First-principles data

binary-encounter-Bethe (BEB) theory on Hartree-Fock orbitals with an ωB97M-V threshold run on gaseous Co(acac)(CO), name: (acetylacetonato)(carbonyl)cobalt (remark: not checked against measurements) finished: maximum total electron ionization cross section σ_max = 18.9 Å², incident electron energy at maximum ionization cross section = 94 eV
binary-encounter-Bethe (BEB) theory on G0W0 levels//ωB97X-D3(BJ) run on gaseous SeH(SiH3), name: hydrido(silyl)selenium (remark: this method missed its lab check) finished: maximum total electron ionization cross section σ_max = 9.58 Å²
binary-encounter-Bethe (BEB) theory on G0W0 levels//ωB97X-D3(BJ) run on gaseous Ti(NH2)(NMe2)2, name: amidobis(dimethylamido)titanium (remark: not checked against measurements) finished: maximum total electron ionization cross section σ_max = 25.1 Å², incident electron energy at maximum ionization cross section = 74 eV
binary-encounter-Bethe (BEB) theory on Hartree-Fock orbitals with an ωB97M-V threshold run on gaseous InCl2(OH2), name: aquadichloroindium (remark: this method missed its lab check) finished: maximum total electron ionization cross section σ_max = 12.2 Å²
binary-encounter-Bethe (BEB) theory on Hartree-Fock orbitals with an ωB97M-V threshold run on gaseous BMe(OiPr), name: isopropoxo(methyl)boron (remark: this method missed its lab check) finished: maximum total electron ionization cross section σ_max = 14.0 Å²
binary-encounter-Bethe (BEB) theory on Hartree-Fock orbitals with an ωB97M-V threshold run on gaseous PbH, name: lead monohydride (remark: this method missed its lab check; too low, as an outer core shell is left out) finished: maximum total electron ionization cross section σ_max = 5.81 Å²
binary-encounter-Bethe (BEB) theory on G0W0 levels//ωB97X-D3(BJ) run on gaseous AlMe(OH2), name: aqua(methyl)aluminium (remark: this method missed its lab check) finished: maximum total electron ionization cross section σ_max = 10.4 Å²
binary-encounter-Bethe (BEB) theory on G0W0 levels//ωB97X-D3(BJ) run on gaseous Sb(SMe)3, name: tris(methanethiolato)antimony (remark: this method missed its lab check) finished: maximum total electron ionization cross section σ_max = 27.2 Å²